Calculated properties

We ran r2SCAN-D4//ωB97X-D3(BJ) on the gas-phase dissociative electron attachment e⁻ + Co(CO)(NO)(PMe3) → Co(NO)(PMe3)⁻ + CO (remark: not checked against measurements; a structure keeps a stray imaginary mode) and found that its thermodynamic energy threshold E_thr at 0 K is 1.65 eV. When the gas-phase ion-pair formation e⁻ + Hf(OMe)4(OMe2) → Hf(OMe)3(OMe2)⁺ + OCH3⁻ + e⁻ is calculated with B2GP-PLYP-D3(BJ)//ωB97X-D3(BJ) (remark: not checked against measurements), the thermodynamic energy threshold E_thr at 0 K is 7.66 eV.